Calculated properties

1. individual F atom on a suspended, defect-free single-layer h-BN membrane, at the transition state for passing through: r2SCAN+rVV10 (remark: bonds of the sheet break open) distance from the sheet's mid-plane 0.22 Å, Bader charge of F -0.85 e, magnetic moment in the PAW sphere of F 0.03 μB, shortest distance from the guest F to the sheet's B 1.30 Å, largest displacement of an atom of the sheet 1.92 Å, deformation energy of the sheet 8.70 eV
2. Cr adatom on suspended graphene with a double vacancy in which 4 of the edge carbons are substituted by O, at its deepest site: r2SCAN+rVV10 distance from the sheet's mid-plane 0.08 Å, Bader charge of Cr 1.30 e, Hirshfeld moment of Cr 3.48 μB, net spin moment 4 μB, shortest Cr-O distance 1.86 Å, shortest Cr-C distance 1.99 Å
3. single Cr atom on freestanding 1H-phase MoS2 monolayer with both S atoms removed from each of two neighbouring columns, where it lands: r2SCAN+rVV10 (remark: this method missed its lab check) distance from the sheet's mid-plane 2.07 Å
4. single Cu atom on freestanding 1H-NbS2 monolayer with an S divacancy formed by removing the top and bottom S atoms of one column, where it lands: rev-vdW-DF2 (remark: the same calculation in r2SCAN+rVV10 missed its lab check) distance from the sheet's mid-plane 1.60 Å
5. single Zr adatom on a free-standing pristine 1T-PtS2 monolayer, where it lands: r2SCAN+rVV10 (remark: this method missed its lab check) distance from the sheet's mid-plane 1.46 Å
6. single Au atom on Se-deficient freestanding monolayer 1T-HfSe2, with a closest pair of Se atoms removed from the top and bottom surfaces, where it lands: r2SCAN+rVV10 (remark: this method missed its lab check) distance from the sheet's mid-plane 1.43 Å
7. one Mn atom on free-standing pristine monolayer h-BN, at 4% biaxial tension, at the transition state for passing through: r2SCAN+rVV10 distance from the sheet's mid-plane 0.11 Å, Bader charge of Mn 0.94 e, Hirshfeld moment of Mn 3.14 μB, net spin moment 3 μB, shortest Mn-N distance 1.85 Å, shortest Mn-B distance 1.90 Å
8. single Sr adatom on a free-standing pristine 1T-HfSe2 monolayer, where it lands: r2SCAN+rVV10 (remark: this method missed its lab check) distance from the sheet's mid-plane 3.34 Å
9. one Mg atom on free-standing graphene with a Stone-Wales defect, where it lands: r2SCAN+rVV10 (remark: this method missed its lab check) distance from the sheet's mid-plane 2.00 Å
10. isolated Ni atom on unsupported graphene with a tetravacancy centred on one C site, its three neighbours also missing, where it lands: r2SCAN+rVV10 (remark: this method missed its lab check) distance from the sheet's mid-plane 0.01 Å
11. one Ar atom on free-standing monolayer h-BN with a triangular nine-atom hole (six B and three N) whose 9 rim atoms each carry one H, in its physisorption well: r2SCAN+rVV10 distance from the sheet's mid-plane 1.76 Å, lateral distance from the defect's centre 1.02 Å, Bader charge of Ar 0.00 e, shortest distance from the guest Ar to the sheet's H 2.87 Å, shortest distance from the guest Ar to the sheet's N 3.49 Å, largest displacement of an atom of the sheet 0.04 Å
12. single Ta atom on freestanding pristine hexagonal bilayer SiO2, where it lands: r2SCAN+rVV10 (remark: this method missed its lab check) distance from the sheet's mid-plane 4.57 Å
13. single Na adatom on a free-standing pristine 1T-PtS2 monolayer, at the transition state for passing through: r2SCAN+rVV10 distance from the sheet's mid-plane 0.92 Å, Bader charge of Na 0.81 e, Hirshfeld moment of Na 0.01 μB, net spin moment 1 μB, shortest Na-S distance 2.39 Å, shortest Na-Pt distance 2.46 Å
14. Cr single atom on defective free-standing 1H-MoSe2 monolayer with one missing Mo atom, where it lands: r2SCAN+rVV10 (remark: this method missed its lab check) distance from the sheet's mid-plane 0.00 Å
15. one He atom on free-standing monolayer h-BN with a four-atom hole (one N and its three neighbours) whose 6 rim atoms are replaced by O, at the transition state for passing through: r2SCAN+rVV10 distance from the sheet's mid-plane 0.00 Å, lateral distance from the defect's centre 0.00 Å, Bader charge of He -0.01 e, shortest distance from the guest He to the sheet's O 2.56 Å, widening of the opening (mean in-plane move of the nearest atoms away from the guest) 0.00 Å, largest displacement of an atom of the sheet 0.01 Å
16. one Mn atom on free-standing graphene with a divacancy whose 4 rim atoms each carry one H, at its deepest site: r2SCAN+rVV10 distance from the sheet's mid-plane 1.81 Å, Bader charge of Mn 0.64 e, Hirshfeld moment of Mn 5.18 μB, net spin moment 5 μB, shortest Mn-C distance 2.27 Å